Calculated properties

compound & system & functional & remark & result \\
\hline
OH-terminated amorphous HfO$_2$ (6.7 OH nm⁻²) & reaction C4H7O2* + H* → C3H8 + CO2* at a full inhibitor layer of butanoic acid (bound by nPrCOOH + OH* → C4H7O2* + H2O; 5.0 per nm²), surface cell area 1.19 nm² & r2SCAN+rVV10 & this method missed its lab check on layers' densities and losses; one patch of a glass that a learned potential made & energy barrier to reaction 3.01 eV \\
amorphous InGaZnO$_4$ generated with a cooling rate of 270 K/ps & In atom (bonded to 6 O at 2.08 to 2.35 Å), no defects, quench #2 & r2SCAN meta-GGA & such values missed their lab check, which had only other elements; a learned potential made the glass & ¹¹⁵In C_Q 115 MHz; asymmetry parameter η of the electric field gradient tensor 0.87 \\
gaseous Pd(allyl)2⁺ & doublet, cation of: bis(allyl)palladium & ωB97X-D3(BJ) & - & shortest Pd–C bond length (central atom to ligand) 2.179 angstrom; longest Pd(center)–C(ligand) distance 2.252 angstrom; allyl-Pd-allyl angle 160 degrees \\
Ti-doped wurtzite Zn$_{0.67}$Mg$_{0.33}$O with Ti on 2.08% of cation sites and charge-compensating vacancies on 2.08% of cation sites & zero stress, single Zn$_{30}$Mg$_{16}$TiO$_{48}$ SQS, lowest-energy unconstrained switching path found, 48 f.u. reversed & r2SCAN+rVV10 & - & saddle-point volume per cation site 22.67 Å³; saddle-point c/a ratio 1.362; theoretical band gap (at the transition state) 2.04 eV \\